Calculations on RbAu2PSe4 in I222 with r2SCAN+SOC yield an electron effective mass of 0.71 m_0.
Calculations on V3NiN in Pm-3m (on the lattice of V3PtN) with r²SCAN (remark: doubtful: the cells may be in different spin or electronic states, so their differences needn't come from the stated change) yield a bulk modulus B of 194 GPa.
With PBEsol+SOC, we obtain for UAu2 in Cmmm ((001) biaxial strain, ε = +1%) a magnetic moment of 0.00 μB per atom.
With r²SCAN, we obtain for SrGaSiH in P3m1 a calculated direct band gap of 1.460 eV.
Calculations on SrScAg2Ga2 in P-3m1 with SevenNet-l3i5 (machine-learned potential) yield a lowest zone-centre optic mode frequency (negative when imaginary) of 63.58 1/cm.
Calculations on TaW6Cu in P4/mmm with EAM (force field) yield a mean atomic volume of 15.9 A^3/atom.
Calculations on CO2 in Pbcn (under an applied pressure of 1 GPa) with vdW-DF2 yield an electron effective mass of 0.72 m_0.
Calculations on AlBiSe in Pnma with r²SCAN (remark: doubtful) yield an index of refraction at 589 nm of 3.708 and an extinction coefficient at 589 nm of 0.394.